Computed values

CaCd2P2 (P-3m1) by HSE06 with spin-orbit coupling where it matters, averaged at 300 K -> ⟨mh*⟩ (HSE06) 0.57 m_0